With B2GP-PLYP-D3(BJ)//ωB97X-D3(BJ), we obtain for the Br⁻ + MgBr⁺ ion-pair channel of gas-phase MgBr₂ under electron impact (remark: not checked against measurements) a reaction threshold energy from thermochemistry at 0 K of 8.44 eV.

Calculations on the gas-phase dissociative ionization e⁻ + MeSO3H → CH3SO2 + OH⁺ + 2 e⁻ (parent molecule: methanesulfonic acid) with PBE0-D3(BJ)//ωB97X-D3(BJ) (remark: not checked against measurements) yield a reaction threshold energy from thermochemistry at 0 K of 16.59 eV.

With B2GP-PLYP-D3(BJ)//ωB97X-D3(BJ), we obtain for the gas-phase ion-pair formation e⁻ + Mo(NH2)4 → Mo(NH2)3⁺ + NH2⁻ + e⁻ (remark: not checked against measurements) a reaction threshold energy from thermochemistry at 0 K of 9.01 eV.

With CCSD(T)//ωB97X-D3(BJ), we obtain for the gas-phase dissociative electron attachment e⁻ + InMe(SiMe3) → InMe⁻ + SiMe3 (remark: not checked against measurements) a reaction threshold energy from thermochemistry at 0 K of 0.89 eV.

With PBE0-D3(BJ)//ωB97X-D3(BJ), we obtain for the gas-phase dissociative electron attachment e⁻ + TiCl4(PMe3) → TiCl4⁻ + PMe3 (remark: not checked against measurements) a reaction threshold energy from thermochemistry at 0 K of -1.88 eV.

With B2GP-PLYP-D3(BJ)//ωB97X-D3(BJ), we obtain for the gas-phase dissociative ionization e⁻ + BF3(PMe3) → BF2(PMe3)⁺ + F + 2 e⁻ (remark: not checked against measurements) a reaction threshold energy from thermochemistry at 0 K of 11.70 eV.

Calculations on the gas-phase dissociative electron attachment e⁻ + AsH2Et → AsH2 + C2H5⁻ with PBE0-D3(BJ)//ωB97X-D3(BJ) (remark: not checked against measurements) yield a reaction threshold energy from thermochemistry at 0 K of 2.89 eV.

Calculations on the gas-phase dissociative electron attachment e⁻ + ZnMe(SiCl3) → ZnMe⁻ + SiCl3 with PBE0-D3(BJ)//ωB97X-D3(BJ) (remark: not checked against measurements) yield a reaction threshold energy from thermochemistry at 0 K of 2.24 eV.

Calculations on the gas-phase dissociative ionization e⁻ + GeO(OH)2 → Ge(OH)2 + O⁺ + 2 e⁻ with ωB97M-V//ωB97X-D3(BJ) (remark: not checked against measurements) yield a reaction threshold energy from thermochemistry at 0 K of 17.11 eV.

Calculations on electron-impact cracking of FCO gas to CF⁺ + O + 2e⁻ with B2GP-PLYP-D3(BJ)//ωB97X-D3(BJ) (remark: not checked against measurements) yield a reaction threshold energy from thermochemistry at 0 K of 16.09 eV.

Calculations on the Cl-loss channel forming LuO⁻ in DEA to gaseous LuOCl with CCSD(T)//ωB97X-D3(BJ) (remark: not checked against measurements) yield a reaction threshold energy from thermochemistry at 0 K of 2.77 eV.

Calculations on the gas-phase ion-pair formation e⁻ + MoO(NH2) → Mo(NH2)⁺ + O⁻ + e⁻ with r²SCAN-D4//ωB97X-D3(BJ) (remark: not checked against measurements) yield a reaction threshold energy from thermochemistry at 0 K of 11.92 eV.

Calculations on the gas-phase dissociative electron attachment e⁻ + AlBr3(NHMe2) → AlBr2(NHMe2) + Br⁻ with PBE0-D3(BJ)//ωB97X-D3(BJ) (remark: not checked against measurements) yield a reaction threshold energy from thermochemistry at 0 K of 1.25 eV.

With PBE0-D3(BJ)//ωB97X-D3(BJ), we obtain for the Cl-loss channel forming Cu(NH₂)⁻ in DEA to gaseous CuCl(NH₂) (remark: not checked against measurements; the double hybrid and the other functionals disagree) a reaction threshold energy from thermochemistry at 0 K of 2.92 eV.

Calculations on the gas-phase dissociative electron attachment e⁻ + GaH2(NMe2) → GaH2⁻ + NMe2 with r²SCAN-D4//ωB97X-D3(BJ) (remark: not checked against measurements) yield a reaction threshold energy from thermochemistry at 0 K of 2.12 eV.

With r²SCAN-D4//ωB97X-D3(BJ), we obtain for the gas-phase dissociative electron attachment e⁻ + OiPr → iPr + O⁻ (parent molecule: isopropoxyl radical) (remark: not checked against measurements) a reaction threshold energy from thermochemistry at 0 K of 2.42 eV.

With B2GP-PLYP-D3(BJ)//ωB97X-D3(BJ), we obtain for the Br⁻ + SnF₂⁺ ion-pair channel of gas-phase SnF₂Br under electron impact (remark: not checked against measurements) a reaction threshold energy from thermochemistry at 0 K of 8.91 eV.

Calculations on electron-impact dissociative attachment of SiF₂Cl₂ gas forming SiFCl₂ and F⁻ with r²SCAN-D4//ωB97X-D3(BJ) (remark: not checked against measurements) yield a reaction threshold energy from thermochemistry at 0 K of 3.30 eV.

With CCSD(T)//ωB97X-D3(BJ), we obtain for the Cl-loss channel forming CrOCl₂⁻ in DEA to gaseous CrOCl₃ (remark: not checked against measurements; some of this molecule's thresholds have a large triples correction) a reaction threshold energy from thermochemistry at 0 K of -0.41 eV.

Calculations on the O-loss channel forming V(NH₂)₃⁻ in DEA to gaseous VO(NH₂)₃ with CCSD(T)//ωB97X-D3(BJ) (remark: not checked against measurements; a large triples correction) yield a reaction threshold energy from thermochemistry at 0 K of 6.25 eV.

With ωB97M-V//ωB97X-D3(BJ), we obtain for the gas-phase reaction e + (SiH₃)₂O → SiH₃O⁺ + SiH₃⁻ + e (ion-pair formation, rearranged cation) (remark: not checked against measurements) a reaction threshold energy from thermochemistry at 0 K of 10.16 eV.

With r²SCAN-D4//ωB97X-D3(BJ), we obtain for the gas-phase dissociative electron attachment e⁻ + InMeF(dmp) → InMeF + dmp⁻ (dmp: 3-dimethylaminopropyl) (remark: not checked against measurements) a reaction threshold energy from thermochemistry at 0 K of 3.16 eV.

With r²SCAN-D4//ωB97X-D3(BJ), we obtain for electron-impact cracking of HfCl₃I gas to HfCl₃⁺ + I + 2e⁻ (remark: not checked against measurements) a reaction threshold energy from thermochemistry at 0 K of 11.48 eV.

With ωB97M-V//ωB97X-D3(BJ), we obtain for electron-impact cracking of SbH₂F gas to SbH₂⁺ + F + 2e⁻ (remark: not checked against measurements) a reaction threshold energy from thermochemistry at 0 K of 12.93 eV.

Calculations on the gas-phase dissociative ionization e⁻ + PMe2(NEt2) → PMe2 + NEt2⁺ (rearranged) + 2 e⁻ with ωB97M-V//ωB97X-D3(BJ) (remark: not checked against measurements) yield a reaction threshold energy from thermochemistry at 0 K of 8.05 eV.

With PBE0-D3(BJ)//ωB97X-D3(BJ), we obtain for electron-impact dissociative attachment of HfH₃Cl gas forming HfH₃ and Cl⁻ (remark: not checked against measurements) a reaction threshold energy from thermochemistry at 0 K of 2.02 eV.

Calculations on the gas-phase ion-pair formation e⁻ + Si2H5(NiPr2) → SiH3SiHN(CH(CH3)2)2⁺ + H⁻ + e⁻ (parent molecule: (diisopropylamino)disilane) with r²SCAN-D4//ωB97X-D3(BJ) (remark: not checked against measurements) yield a reaction threshold energy from thermochemistry at 0 K of 8.66 eV.

With r²SCAN-D4//ωB97X-D3(BJ), we obtain for the gas-phase ion-pair formation e⁻ + SiF2(OtBu) → SiF2⁻ + OtBu⁺ (rearranged) + e⁻ (remark: not checked against measurements) a reaction threshold energy from thermochemistry at 0 K of 8.53 eV.

Calculations on electron-impact cracking of BOI gas to BO⁺ + I + 2e⁻ with CCSD(T)//ωB97X-D3(BJ) (remark: not checked against measurements) yield a reaction threshold energy from thermochemistry at 0 K of 16.54 eV.

Calculations on electron-impact cracking of TeHF gas to TeF⁺ + H + 2e⁻ with PBE0-D3(BJ)//ωB97X-D3(BJ) (remark: not checked against measurements) yield a reaction threshold energy from thermochemistry at 0 K of 11.71 eV.

Calculations on the gas-phase dissociative electron attachment e⁻ + TaI4 → TaI3⁻ + I with ωB97M-V//ωB97X-D3(BJ) (remark: not checked against measurements) yield a reaction threshold energy from thermochemistry at 0 K of 0.93 eV.

Calculations on the H⁻ + (CH₃)₂CHNC(CH₃)₂⁺ ion-pair channel of gas-phase NiPr₂ under electron impact (parent molecule: diisopropylaminyl radical) with CCSD(T)//ωB97X-D3(BJ) (remark: not checked against measurements) yield a reaction threshold energy from thermochemistry at 0 K of 8.69 eV.